{"compound": "NpLi2NaBr6", "space_group": "R3", "method": "r2SCAN+U", "Np-projected spin moment magnitude from a calculation with spin-orbit coupling [μ_B]": 3.65, "total spin moment (SOC included) [μB per formula unit]": 3.88}